HSE06-D3(BJ)//r²SCAN+rVV10 gives the reaction MoF6 → MoF5* + F* (opening one of the surface's Si-O bonds) on methylated a-SiO2 (SiOCH model) with 2.8 Si-CH3 and 1.4 OH per nm² (slab cell with a surface area of 1.45 nm²) (remark: r2SCAN+rVV10 missed its lab check on barriers; one patch of a glass that a learned potential made; the slab may have a lower form) an activation barrier relative to the adsorbed state of 1.10 eV and an apparent activation energy relative to the separated reactants of 0.54 eV.

ωB97M-V//r²SCAN+rVV10 gives the reaction O-H* + Mo(NtBu)2(NMe2)2 → O-Mo(NtBu)2(NMe2)* + HNMe2 (Mo(NtBu)2(NMe2)2 = bis(tert-butylimido)bis(dimethylamido)molybdenum) on β-Si3N4(0001) surface with OH and NH densities of 6.0 and 6.0 nm⁻², respectively (slab cell with a surface area of 1.50 nm²) (remark: r2SCAN+rVV10 missed its lab check on barriers; a lower path may exist; the saddle may be that of another motion; the slab has a lower form) an activation barrier relative to the adsorbed state of 0.07 eV and an apparent activation energy relative to the separated reactants of -1.04 eV.

RPBE//r²SCAN+rVV10 predicts that the reaction Si3H8(g) + H* → SiH3* + Si2H6(g) (exchange with a surface group; the molecule's Si atom gives one of its own H atoms to the leaving group, and takes the surface's) at a surface Si atom on H-covered Si(001)-2×1, strained by −1.5% in its plane (2.29 nm² cell) (remark: not checked against measurements; a higher saddle may lie on the way) has an Ea from the adsorbed state of 1.42 eV, a TS energy vs. separated reactants of 1.89 eV, an activation energy of the reverse reaction starting from the adsorbed products of 1.67 eV and an overall activation energy, largest rise from any state to a later one, with desorption included of 1.89 eV.

r²SCAN+rVV10 predicts that the reaction Cl* + H* → HCl(g) (recombinative desorption) at the two atoms of one dimer (Si-Cl and Si-H) on (001)-(2×1) surface of Si0.5Ge0.5, hydrogen-terminated away from the reaction site (lateral cell area of 2.46 nm²) (remark: this method missed its lab check on barriers; no saddle was found; one random arrangement of the alloy) has a ΔE‡ of 3.02 eV.